Computed values

Formula & System & Theory & Remark & Result \\
\hline
dissociation of adsorbed CH$_{3}$N(CH$_{3}$)CHCHN(CH$_{3}$)CH$_{3}$ into adsorbed CH$_{3}$N(CH$_{3}$)CHCN(CH$_{3}$)CH$_{3}$ and H on Co(0001) & - & RPBE//rev-vdW-DF2 & not checked against measurements & reaction energy (each species adsorbed separately) -0.27 eV \\
a-Si:H with C_H = 10 at.% (simulation cell: H$_{12}$Si$_{108}$) & one CO2 molecule, lowest-energy interstitial site of one cell, centre 2.8 Å from the nearest pristine host atom, shortest contact with the host O···Si 2.87 Å & PBE0-D3(BJ) on r2SCAN+rVV10 geometries & not checked against measurements; a learned potential made the glass; for the intact gas, which may also react with the glass & solution energy (from the free gas, negative if bound) 0.47 eV \\